DFT results

AM05 gives NiAg2CuSn4 (C2/m) (remark: doubtful: it includes the strain energy of another functional's geometry) a heat of formation of -0.09 eV atom⁻¹. r²SCAN gives Mo2Pd3Au3 (Pmmn) (remark: doubtful) a unit-cell parameter a of 3.984 angstrom, a cell parameter along the b axis of 8.109 angstrom, a unit cell dimension c of 7.975 angstrom, a calculated density of 14.21 g cm⁻³ and a mean nearest-neighbour distance of 2.762 angstrom. r²SCAN predicts that NbRu5Al4 (P4/mmm) has a calculated density of 8.466 g cm⁻³, a mean nearest-neighbour distance of 2.604 angstrom, a unit-cell parameter a of 3.045 angstrom, a unit cell dimension c of 14.94 angstrom and a mean distance between the niobium site and the 8 closest atoms of 2.654 angstrom. BLYP gives W2FePt9 (P4/mmm) an electronic density of states near the Fermi level (within about 0.4 eV) of 1.056 states/eV per atom, a spin polarization near the Fermi level of -34.08 % and a largest atomic spin magnetic moment of 3.076 μ_B.